Calculated properties

| crystal | space group | case | functional | distance from the Si atom to its nearest neighbour, Se (charge +2) [Å] | displacement of the Si atom from the lattice site (charge +2) [Å] | distance from the Si atom to its nearest neighbour, Se (charge 0) [Å] | displacement of the Si atom from the lattice site (charge 0) [Å] |
|---|---|---|---|---|---|---|---|
| MgZnSe2 | P-4m2 | Si on Mg's site, an ordered alloy | HSE06 | 2.30 | 0.01 | 2.40 | 1.56 |